{"compound": "Cd3In2S8Zn2", "space_group": "F222", "method": "HSE", "remark": "doubtful: it includes the strain energy of another functional's geometry", "mixing enthalpy with respect to I-4m2 Zn5In2S8 and I-4m2 Cd5In2S8 [meV/atom]": 6.391}
{"compound": "Cd4In2S8Zn", "space_group": "I-4m2", "method": "PBEsol+D3", "remark": "doubtful: it includes the strain energy of another functional's geometry", "mixing enthalpy with respect to I-4m2 Zn5In2S8 and I-4m2 Cd5In2S8 [meV/atom]": 1.598}
{"compound": "Zn3Cd2In2S8", "space_group": "F222", "method": "r²SCAN0", "remark": "doubtful: it includes the strain energy of another functional's geometry", "mixing enthalpy with respect to I-4m2 Zn5In2S8 and I-4m2 Cd5In2S8 [meV/atom]": 7.683}